Ag12SnGeS2O16 (space group No. 119); MACE-MPA-0 (machine-learned potential); B0 58 GPa
LaAlSi2 (space group P-3m1), (11-20) surface, 4.2 Å film; r2SCAN; density of electronic states g(E) within roughly 0.2 eV on either side of the Fermi level 0.462 states/eV per atom
Ge3Si3N8 (space group No. 146), Ga substitutional on Ge, 1 in 6; N12; calculated largest gap near EF 3.071 eV; calculated electronic gap between occupied and empty levels 0.000 eV
Hg2GeSiP4 (space group I-4); HSE06; atomic volume 21.7 Å^3/atom
RuFeSi (space group No. 63); r2SCAN (remark: doubtful: it includes the strain energy of another functional's geometry); formation energy from the elements -0.34 eV per atom
Cs2Se2O5 (space group No. 1); r2SCAN50; calculated largest gap near EF 8.134 eV; calculated electronic gap between occupied and empty levels 8.134 eV
Mg2Pt3Si (space group No. 166); LAK (remark: doubtful: the average over energy may be far from the value at the Fermi level itself, and can even change the other way); density of electronic states g(E) within roughly 0.4 eV on either side of the Fermi level 0.243 states/eV per atom
CsMgInAs2 (space group No. 12); LDA; calculated largest gap near EF 0.538 eV; calculated electronic gap between occupied and empty levels 0.538 eV
Ge5Si7 (space group No. 6), neutral missing Si atom (site 6 of 7), 24-atom cell, Si-rich; PET-OMat-S (machine-learned potential); defect formation energy 2.41 eV
Sr2Zr2Sb2OF2 (space group No. 139); SevenNet-0 (machine-learned potential); C44 28.99 GPa; Hill-averaged Poisson ratio 0.314; aggregate compressional wave velocity VP 4.544 km/s; transverse wave speed cT in a polycrystalline solid 2.367 km/s; Debye characteristic temperature from elastic data 284.7 K
RbNaZnS2 (space group C2/c), Ag substituting for Zn, 1 in 6; r2SCAN+D4; ΔE_sub 2.43 eV
Ni4Cu5 (space group No. 139); r2SCAN-L; density of electronic states g(E) within roughly 0.2 eV on either side of the Fermi level 0.890 states/eV per atom; spin polarisation of the electronic states near the Fermi level -47.10 %; largest single-site spin moment (m_max) 0.275 μB